DFT results

We ran HSEsol on a neutral Br vacancy in a sheet of CdMn2Br6 (36-atom cell) and found that its ionization potential is 3.60 eV.

We ran GGA-PBEsol on the (100) surface of La5PSe4 (space group I4/mmm) (8.5 Å film) and found that its work function is 2.55 eV.

We ran TASK on a sheet of P (phosphorus) (space group P3̄m1) (2 ML) and found that its ionization potential is 5.73 eV.

We ran HSE06 hybrid DFT on the (010) facet of AgGaSTe (space group Cc) (film thickness 8.4 Å) and found that its surface energy is 0.28 J/m².

We ran GGA-PBEsol on a Ba substitutional on Ti in LiNbO3-type magnesium titanate (space group R3c) (1 in every 14 substituted) and found that its theoretical widest gap near the Fermi level is 2.769 eV and its theoretical gap between filled and empty levels is 0.309 eV. Measurements on undoped MgTiO3 (R-3) find a band gap of 3.7 eV (298 K).

When the (010) facet of TiMo₃ (space group Cmmm) (film thickness 11.2 Å) is calculated with r2SCAN meta-GGA, the work function is 4.54 eV.

We ran WC on the (100) facet of Li₄OBr₂ (space group I4/mmm) (film thickness 9.7 Å) and found that its electron affinity is 1.80 eV.

We ran HISS on Sr5Si2As (space group Fmmm) and found that its density of states within about 0.4 eV of the Fermi level is 0.246 states/eV per atom.

We ran GGA-PBEsol on the (101̄0) facet of Y₃PtIn₃Sn₂ (space group P6̄2m) (film thickness 13.0 Å) and found that its work function is 3.53 eV.

We ran vdW-DF-cx on a sheet of HfTiVSe₆ (space group Cm) (2 ML) and found that its net magnetic moment is 0.13 μB per atom.

When the (112̄0) facet of LaYCu₂Si₂ (space group P3̄m1) (film thickness 6.2 Å) is calculated with GGA-PBEsol (remark: doubtful: the cells may differ in a second way, such as a distortion that only some of them made, so their differences needn't come from the stated change), the density of states within about 0.2 eV of the Fermi level is 0.855 states/eV per atom.

When the (101) facet of Ti₆CBi₂ (space group I4/mmm) (film thickness 19.4 Å) is calculated with GGA-PBEsol, the mean distance to the nearest neighbour is 2.295 Å, the distance between the film's outermost nuclei is 17.57 Å and the shortest distance between two atoms is 2.042 Å.

When a (001) film of BaSr (approximately 10 Å thick) is calculated with r2SCAN meta-GGA, the theoretical band gap is 0.00 eV.

When BaGa2Ge2 (space group Cmcm) is calculated with r2SCAN meta-GGA, the lattice constant a is 4.381 Å, the lattice constant b is 10.82 Å and the lattice constant c is 10.20 Å.

When Nb substituting for Hf (site 1 of 2) in Hf2ZrTaS8 (space group P2/m) (1 in 4) is calculated with r²SCAN+D3(BJ), the lattice constant a is 6.132 Å, the lattice constant b is 3.526 Å, the lattice constant c is 11.74 Å, the mean distance from the doped site to its 6 nearest neighbours is 2.487 Å and the change in volume per atom is -2.030 %.

We ran r2SCAN meta-GGA on the (001) facet of Zr₂VN₂ (space group C2/m) (film thickness 11.0 Å) and found that its density of states within about 0.2 eV of the Fermi level is 0.477 states/eV per atom and its spin polarisation near the Fermi level is 34.19 %.

When CaPd12 (space group P6/mmm) is calculated with PET-OMAD-S (machine-learned potential), the elastic constant C44 is 26.39 GPa and the Poisson's ratio (Hill average) is 0.387.

We ran GGA-PBEsol on the (112̄0) facet of TiNbAl (space group P6₃/mmc) (film thickness 9.2 Å) and found that its work function is 4.59 eV.

We ran GGA-PBEsol on a neutral Sb monovacancy in Ga₄PAs₂Sb (space group Amm2) (periodic cell with 32 atoms) (remark: doubtful: the moment doesn't fit the electron count, so bands are partly filled on this k-mesh) and found that its net spin moment of the cell is 0.630 μB and its largest spin moment on one atom is 0.055 μB.

We ran PET-OMat-S (machine-learned potential) on a Ga substitutional on B in BaPt₄B₄ (space group I4/m) (1 in every 12 substituted) and found that its substitution energy is 0.14 eV.

We ran GGA-PBEsol on TiNb₅Al₂C₄ (space group P3̄m1) and found that its density of states within about 0.4 eV of the Fermi level is 0.290 states/eV per atom.

We ran HSE06 hybrid DFT on a neutral P-on-As antisite in a sheet of AsP₅ (periodic cell with 30 atoms) and found that its theoretical widest gap near the Fermi level is 1.702 eV and its theoretical gap between filled and empty levels is 1.702 eV.

We ran PET-OMat-S (machine-learned potential) on Rb₂CuAuBr₆ (space group I4/mmm) and found that its highest zone-centre vibration of the computed cell is 291.8 cm⁻¹.

When a neutral Cr-on-In antisite in a sheet of InCrS₃ (periodic cell with 20 atoms) is calculated with r²SCAN+rVV10, the net spin moment of the cell is 15 μB and the largest spin moment on one atom is 2.936 μB.